Computed values

DFT (PBEsol) gives NaCl-type MgTe an electron effective mass of 0.21 electron masses.
DFT (PBEsol) predicts that KLaO<sub>6</sub>Sn<sub>2</sub> (space group P4/mmm) (biaxially strained by +2% in the (001) plane) has a volume of 14 Å³ per atom.